Formula; Symmetry; Method; Remark; ΔE_f [eV/atom]
Ge2V2Te5; P-3m1; PBE; doubtful: it includes the strain energy of another functional's geometry; -0.1
rhombohedral CdZn4O5; R3m, rhombohedral; SevenNet-0 (machine-learned potential); -; -1.4